First-principles data

r²SCAN+rVV10 predicts that Y2C electride has an electronic DOS at the Fermi energy of 0.41 per eV per atom.
r2SCAN gives FeSr2GeN in No. 11 an electronic DOS at the Fermi energy of 0.17 per eV per atom.
r2SCAN predicts that Rh2Ni6V in No. 12 has an electronic DOS at the Fermi energy of 0.93 per eV per atom.
r2SCAN gives Y10PtIn3 in P63/mmc an electronic DOS at the Fermi energy of 0.64 per eV per atom.
r2SCAN predicts that ScPt2Si in Cmcm has an electronic DOS at the Fermi energy of 0.25 per eV per atom.
r2SCAN gives ScZr4Ti in C2/c an electronic DOS at the Fermi energy of 1.06 per eV per atom.
r²SCAN+rVV10 gives GaHg2Br in No. 11 an electronic DOS at the Fermi energy of 0.13 per eV per atom.
r²SCAN+rVV10 predicts that PdIrBa2N in No. 123 has an electronic DOS at the Fermi energy of 0.46 per eV per atom.
r2SCAN predicts that L10 PtNi in No. 123 has an electronic DOS at the Fermi energy of 1.01 per eV per atom.
r2SCAN predicts that Cu2Pt3Ti in No. 65 has an electronic DOS at the Fermi energy of 0.38 per eV per atom.
r2SCAN gives Pd2Zr2Hf in No. 127 an electronic DOS at the Fermi energy of 0.89 per eV per atom.
r2SCAN predicts that Pt2Pd2SeS3 in No. 115 has an electronic DOS at the Fermi energy of 0.066 per eV per atom.
r²SCAN+rVV10 predicts that MnBaSi in No. 129 has an electronic DOS at the Fermi energy of 0.16 per eV per atom.
r2SCAN gives YRh4Al8 in I4/mmm an electronic DOS at the Fermi energy of 0.42 per eV per atom.
r2SCAN gives AuPdIrLa2 in No. 129 an electronic DOS at the Fermi energy of 0.34 per eV per atom.
r²SCAN+rVV10 predicts that BiY5Te5 in No. 12 has an electronic DOS at the Fermi energy of 0.33 per eV per atom.